DFT results

CuPd5Se8 in C2/m, slab: large; r2SCAN meta-GGA (remark: −4.06 eV on another face); ΔE(H*) − ΔE(OOH*) computed with r2SCAN: -4.51 eV